First-principles data

With r2SCAN, we obtain for neodymium indium germanide (Nd2InGe2) (P4/mbm, tetragonal) a L* of 78, a redness (a*) of 2, a CIE b* of 1 and a C* value in CIELAB color space of 2.

Calculations on Na2MgCdF6 (P21/c) with r2SCAN yield a Na-site V_zz of -0.81 ×10²¹ V/m², an asymmetry parameter of the electric field gradient at Na of 0.63, a size of the Na NMR quadrupolar coupling C_Q of 2.02 MHz, a highest zero-field quadrupole resonance frequency of the Na nuclei of 1.08 MHz, a Mg-site V_zz of 0.32 ×10²¹ V/m² and an asymmetry parameter of the electric field gradient at Mg of 0.85.

With r2SCAN, we obtain for BaCuAl2 (R-3m) a total magnetic moment per atom of 0.19 μ_B/atom.

Calculations on palladium silver antimonide (Pd2AgSb) (Fm-3m, cubic) with r2SCAN yield a C11 of 141 GPa, a C12 of 123 GPa and a C44 of 47.3 GPa.